[HSE12] anti-K2NiF4-type Ca4Bi2O, +0.5% [100] uniaxial strain: calculated bandgap = 1.7 eV
[LDA] C4H4GaI3N2 (space group P-1), 2 GPa: calculated bandgap = 1.9 eV
[r²SCAN] InBiO2 (space group C2/c): calculated bandgap = 0.0 eV
[HSE12] La3CP (space group Cmcm): calculated bandgap = 0.0 eV